Calculated properties

- molybdenite (molybdenum disulphide) (P6₃/mmc), lanthanum replacing molybdenum, optimal growth conditions for doping, La at -5.71 eV and Mo at -2.15 eV on a chemical-potential scale where the pure elements are 0: r2SCAN+rVV10 with HSE06 band edges (remark: not converged with the cell's size; not checked against measurements) formation energy in the 0 charge state with the Fermi level at the valence band maximum 5.89 eV, formation energy in the -1 charge state with the Fermi level at the valence band maximum 6.31 eV, formation energy in the -2 charge state with the Fermi level at the valence band maximum 7.04 eV, midgap formation energy 5.56 eV
- Cu2O (Pn-3m), Ga on Cu's site, in the growth that favours it most, with chemical potentials relative to the elements of -2.9 eV for Ga and 0 eV for Cu: r2SCAN with HSE06 band edges (remark: not converged with the cell's size; not checked against measurements) formation energy in the +2 charge state with the Fermi level at the valence band maximum 1.94 eV
- 4H-silicon carbide, interstitial palladium atom, dopant-favourable growth limit, μ_Pd − μ_Pd(elemental) = -0.73 eV: r2SCAN with HSE06 band edges (remark: a lower state may be missing; an unsure finite-size correction; not checked against measurements) formation energy in the +4 charge state with the Fermi level at the valence band maximum 7.58 eV
- HfSiO4 (I41/amd), Al on Hf's site, in the growth that favours it most, with chemical potentials relative to the elements of -6.64 eV for Al and -9.45 eV for Hf: r2SCAN with HSE06 band edges (remark: not checked against measurements) formation energy in the +1 charge state with the Fermi level at the valence band maximum 3.19 eV, formation energy in the -1 charge state with the Fermi level at the valence band maximum 4.89 eV, midgap formation energy 1.27 eV
- rutile germania, chlorine replacing oxygen, optimal growth conditions for doping, Cl at -1.37 eV and O at -2.73 eV on a chemical-potential scale where the pure elements are 0: r2SCAN with HSE06 band edges + a hydrogenic model with r2SCAN's band mass (remark: not converged with the cell's size; not checked against measurements) formation energy in the 0 charge state with the Fermi level at the valence band maximum 4.69 eV
- monoclinic zirconium dioxide, tantalum replacing zirconium, optimal growth conditions for doping, Ta at -0.09 eV and Zr at -2.66 eV on a chemical-potential scale where the pure elements are 0: r2SCAN with HSE06 band edges (remark: not checked against measurements) formation energy in the +1 charge state with the Fermi level at the valence band maximum -3.91 eV, formation energy in the -1 charge state with the Fermi level at the valence band maximum 5.68 eV, midgap formation energy -1.31 eV
- ordered Ge₀.₂₅Si₀.₇₅ (P4̄m2), interstitial hydrogen atom, ordered alloy, under the most favorable growth conditions for the defect, Δμ_H = -0.71 eV relative to the elemental phase: r2SCAN with HSE06 band edges (remark: a lower state may be missing; not checked against measurements) formation energy in the +1 charge state with the Fermi level at the valence band maximum 1.61 eV, formation energy in the 0 charge state with the Fermi level at the valence band maximum 2.50 eV, formation energy in the -1 charge state with the Fermi level at the valence band maximum 2.80 eV, midgap formation energy 2.07 eV
- ZnInGaO4 (R3m), Bi on Zn's site, in the growth that favours it most, with chemical potentials relative to the elements of 0 eV for Bi and -1.15 eV for Zn: r2SCAN with HSE06 band edges (remark: not checked against measurements) formation energy in the +2 charge state with the Fermi level at the valence band maximum -2.54 eV, formation energy in the +1 charge state with the Fermi level at the valence band maximum -1.44 eV, midgap formation energy 0.07 eV
- tetragonal PbTiO3 (P4mm), interstitial Si, in the growth that favours it most, with chemical potentials relative to the elements of -3.77 eV for Si: r2SCAN with HSE06 band edges (remark: a lower state may be missing; an unsure finite-size correction; not checked against measurements) formation energy in the +4 charge state with the Fermi level at the valence band maximum -3.34 eV, midgap formation energy 2.77 eV
- tungsten(VI) oxide (WO₃) (P2₁/c), arsenic replacing oxygen, occupying the 4e lattice site, which has 2 tungsten nearest neighbours at 1.91 Å on average, grown to best favour this defect, with arsenic and oxygen chemical potentials of 0 eV and -2.3 eV measured from their elemental values: r2SCAN with HSE06 band edges (remark: a lower state may be missing; an unsure finite-size correction; not checked against measurements) formation energy in the +5 charge state with the Fermi level at the valence band maximum -10.95 eV
- tellurantimony (antimony(III) telluride), phosphorus replacing tellurium, at the 6c position, 3 × Sb at ⟨d⟩ = 3.00 Å, under the growth limit most favourable to the dopant (Δμ_P = 0 eV, Δμ_Te = -0.22 eV, zero = pure element): r2SCAN+rVV10 with HSE06 band edges + a hydrogenic model with r2SCAN's band mass (remark: an unsure finite-size correction; not checked against measurements) formation energy in the 0 charge state with the Fermi level at the valence band maximum 0.62 eV
- B-tantala, antimony replacing tantalum, optimal growth conditions for doping, Sb at -2.33 eV and Ta at -8.07 eV on a chemical-potential scale where the pure elements are 0: r2SCAN with HSE06 band edges + a polaron self-interaction correction (remark: not checked against measurements) formation energy in the +1 charge state with the Fermi level at the valence band maximum -0.84 eV
- Al₇BN₈ (Cm), hafnium replacing boron, ordered alloy, under the most favorable growth conditions for the defect, Δμ_Hf = -1.79 eV and Δμ_B = -0.71 eV relative to the elemental phases: r2SCAN with HSE06 band edges (remark: the host itself is unstable; the chemical potentials are unsure; not converged with the cell's size; not checked against measurements) formation energy in the +1 charge state with the Fermi level at the valence band maximum -4.14 eV, formation energy in the -1 charge state with the Fermi level at the valence band maximum 5.18 eV, formation energy in the -2 charge state with the Fermi level at the valence band maximum 10.73 eV, formation energy in the -3 charge state with the Fermi level at the valence band maximum 16.12 eV, midgap formation energy -1.60 eV
- monoclinic hafnia, yttrium replacing hafnium, optimal growth conditions for doping, Y at -8.29 eV and Hf at -9.21 eV on a chemical-potential scale where the pure elements are 0: r2SCAN with HSE06 band edges + a polaron self-interaction correction (remark: not checked against measurements) formation energy in the 0 charge state with the Fermi level at the valence band maximum 2.01 eV
- CuAu-ordered GaAlAs2 (P-4m2), Li on Al's site, an ordered alloy, in the growth that favours it most, with chemical potentials relative to the elements of -1.15 eV for Li and -1.23 eV for Al: r2SCAN with HSE06 band edges (remark: not checked against measurements) formation energy in the 0 charge state with the Fermi level at the valence band maximum 2.44 eV, formation energy in the -1 charge state with the Fermi level at the valence band maximum 2.53 eV, formation energy in the -2 charge state with the Fermi level at the valence band maximum 2.95 eV, midgap formation energy 1.10 eV
- zinc-blende ZnSe (F4̄3m), phosphorus replacing zinc, using elemental reference phases for the atomic chemical potentials: HSE06 (remark: not checked against measurements) formation energy in the -1 charge state with the Fermi level at the valence band maximum 6.18 eV
- gamma-InSe (R3m), interstitial Cu, in the growth that favours it most, with chemical potentials relative to the elements of 0 eV for Cu: r2SCAN+rVV10 with HSE06 band edges (remark: a lower state may be missing; not checked against measurements) formation energy in the +1 charge state with the Fermi level at the valence band maximum 0.41 eV, formation energy in the -1 charge state with the Fermi level at the valence band maximum 2.99 eV, midgap formation energy 0.99 eV
- cubic cerium dioxide, interstitial hydrogen atom, dopant-favourable growth limit, μ_H − μ_H(elemental) = -0.71 eV: r2SCAN with HSE06 band edges (remark: not checked against measurements) formation energy in the +1 charge state with the Fermi level at the valence band maximum -1.25 eV, formation energy in the -1 charge state with the Fermi level at the valence band maximum 5.18 eV, midgap formation energy 0.56 eV
- CdI2-type hafnium disulphide, interstitial phosphorus atom, using elemental reference phases for the atomic chemical potentials: HSE06 (remark: a lower state may be missing; not checked against measurements) formation energy in the -1 charge state with the Fermi level at the valence band maximum 4.45 eV
- cubic boron nitride, interstitial copper atom, dopant-favourable growth limit, μ_Cu − μ_Cu(elemental) = 0 eV: r2SCAN with HSE06 band edges (remark: a lower state may be missing; not converged with the cell's size; not checked against measurements) formation energy in the -1 charge state with the Fermi level at the valence band maximum 18.83 eV
- zinc-blende gallium(III) arsenide (F4̄3m), erbium replacing gallium, optimal growth conditions for doping, Er at -3.52 eV and Ga at -0.9 eV on a chemical-potential scale where the pure elements are 0: r2SCAN with HSE06 band edges (remark: the defect may not keep this charge in a larger cell; the guest's 4f shell is frozen; not checked against measurements) formation energy in the +1 charge state with the Fermi level at the valence band maximum 2.38 eV
- wurtzite beryllia (P6₃mc), boron replacing oxygen, optimal growth conditions for doping, B at -0.16 eV and O at -5.95 eV on a chemical-potential scale where the pure elements are 0: r2SCAN with HSE06 band edges + a polaron self-interaction correction (remark: not checked against measurements) formation energy in the -2 charge state with the Fermi level at the valence band maximum 18.66 eV
- antiferroelectric PZO, erbium replacing zirconium, optimal growth conditions for doping, Er at -8.09 eV and Zr at -9.04 eV on a chemical-potential scale where the pure elements are 0: r2SCAN with HSE06 band edges (remark: the guest's 4f shell is frozen; not checked against measurements) formation energy in the -1 charge state with the Fermi level at the valence band maximum 1.95 eV, midgap formation energy 0.02 eV
- sphalerite zinc telluride, boron replacing tellurium, optimal growth conditions for doping, B at 0 eV and Te at -1.07 eV on a chemical-potential scale where the pure elements are 0: r2SCAN+rVV10 with HSE06 band edges (remark: not checked against measurements) formation energy in the -1 charge state with the Fermi level at the valence band maximum 4.82 eV, formation energy in the -2 charge state with the Fermi level at the valence band maximum 5.84 eV, midgap formation energy 3.51 eV
- B1 magnesia, interstitial chromium atom, using elemental reference phases for the atomic chemical potentials: HSE06 (remark: a lower state may be missing; the guest may have taken a host atom's site; a hybrid suits this metal reservoir poorly; not checked against measurements) formation energy in the +3 charge state with the Fermi level at the valence band maximum -1.40 eV
- rhombohedral YOF (R-3m), W on Y's site, in the growth that favours it most, with chemical potentials relative to the elements of 0 eV for W and -4.87 eV for Y: r2SCAN with HSE06 band edges (remark: the defect may not keep this charge in a larger cell; an unsure finite-size correction; not checked against measurements) formation energy in the -5 charge state with the Fermi level at the valence band maximum 33.99 eV
- sinoite (disilicon dinitride oxide), interstitial tantalum atom, dopant-favourable growth limit, μ_Ta − μ_Ta(elemental) = -0.77 eV: r2SCAN with HSE06 band edges (remark: a lower state may be missing; not checked against measurements) formation energy in the +1 charge state with the Fermi level at the valence band maximum 4.01 eV, formation energy in the 0 charge state with the Fermi level at the valence band maximum 7.49 eV, formation energy in the -1 charge state with the Fermi level at the valence band maximum 11.99 eV, formation energy in the -2 charge state with the Fermi level at the valence band maximum 17.57 eV
- ordered Ga₀.₁₂₅Al₀.₈₇₅N (Cm), tungsten replacing aluminum, ordered alloy, Wyckoff position 4b coordinated by 4 N atoms at 1.89 Å on average, using elemental reservoirs: HSE06 (remark: a hybrid suits this metal reservoir poorly; not checked against measurements) formation energy in the -1 charge state with the Fermi level at the valence band maximum 11.37 eV, formation energy in the -2 charge state with the Fermi level at the valence band maximum 16.31 eV
- tetragonal BaTiO3 (P4mm), C on O's site, on the 2c site with 2 Ti neighbours at a mean 1.99 Å, in the growth that favours it most, with chemical potentials relative to the elements of 0 eV for C and -4.55 eV for O: r2SCAN with HSE06 band edges (remark: the perfect host is probably unstable at 0 K; not checked against measurements) formation energy in the -2 charge state with the Fermi level at the valence band maximum 8.27 eV
- monoclinic arsenic selenide (P2₁/c), magnesium replacing arsenic, occupying the 4e lattice site, which has 3 selenium nearest neighbours at 2.42 Å on average, grown to best favour this defect, with magnesium and arsenic chemical potentials of -2.88 eV and -0.24 eV measured from their elemental values: r2SCAN+rVV10 with HSE06 band edges (remark: not checked against measurements) formation energy in the +3 charge state with the Fermi level at the valence band maximum 0.76 eV, formation energy in the +2 charge state with the Fermi level at the valence band maximum 0.99 eV, formation energy in the +1 charge state with the Fermi level at the valence band maximum 0.99 eV, formation energy in the -1 charge state with the Fermi level at the valence band maximum 2.08 eV, midgap formation energy 1.08 eV
- cubic boron arsenide, sulfur replacing arsenic, optimal growth conditions for doping, S at -0.73 eV and As at 0 eV on a chemical-potential scale where the pure elements are 0: r2SCAN with HSE06 band edges (remark: the defect may not keep this charge in a larger cell; not checked against measurements) formation energy in the -1 charge state with the Fermi level at the valence band maximum 5.06 eV
- 2H-MoSe2 (P63/mmc), Cr on Mo's site, in the growth that favours it most, with chemical potentials relative to the elements of -2.11 eV for Cr and -2.27 eV for Mo: r2SCAN+rVV10 with HSE06 band edges (remark: not checked against measurements) formation energy in the -1 charge state with the Fermi level at the valence band maximum 1.90 eV